| Compound | Space group | System | Functional | Remark | Result |
|---|---|---|---|---|---|
| α-quartz silica | P3₂21, trigonal | defect pair of an O-site vacancy and a Hf dopant on a Si site (VO–HfSi), net spin 1 μB at charge +1 and 0 μB at charge 0 | r2SCAN + one-dimensional multiphonon theory with HSE06 coupling | one charge is never the lowest (negative U); such values missed their lab check badly, and real capture can be far faster | direct nonradiative multiphonon hole capture cross section at T = 300 K, initial charge state 0 5.8e-16 cm² |
| Si(110) slab with every first-layer Si singly terminated by H | - | Hf atom (in Cl3Hf; bonded to 3 Cl, and to Si of the surface) of the adsorbed product of the step Si-H* + HfCl4 → Si-HfCl3* + HCl, coverage 0.80 per nm² | r2SCAN+rVV10 | the product may have lower forms | Hf-Cl bond length (min) 2.30 Å; largest bonded Hf–Cl distance 2.31 Å; length of the Hf-Si bond to the substrate 2.67 Å; height along the surface normal, measured from the adsorbate-free slab's topmost heavy atom 2.7 Å |
| aqueous cleavage of the B-N bond of B(NH2)(OH)-NHB(NH2)2 (a cluster model of boron nitride) by F⁻ | - | 3 further explicit waters, etchant at 1 mol/L, associative path | ωB97M-V/SMD//B3LYP-D4 | this method missed its lab check | ΔG‡(25 °C, largest rise from reactants or any earlier minimum) 93.7 kJ/mol; log₁₀(k_TST/s⁻¹) per bond (25 °C, [etchant] = 1 M) -3.6; log_10 of the second-order transition-state theory rate constant per bond in M⁻¹ s⁻¹ (25 °C, dilute limit) -3.6 |
| isolated neutral O–Cu diatomic system | - | lowest electronic state found, positive if the Cu end is positive | scalar-relativistic r2SCAN | - | dipole moment at R = 1.5 Å 3.69 D |